Computed values

formula & case & theory & remark & energy with respect to the energetically favoured geometry of site symmetry 3m [eV] & average S nearest-neighbor distance [angstrom] & S displacement from the substitutional site [angstrom] \\
\hline
3C-SiC (F-43m) with S on 6.25% of the Si sites (3.0×10²¹ cm⁻³) & periodic array of neutral dopants, at the undoped r2SCAN lattice, a competing form, site symmetry -43m & r2SCAN & not checked against measurements & 0.30 & 1.828 & 0.00 \\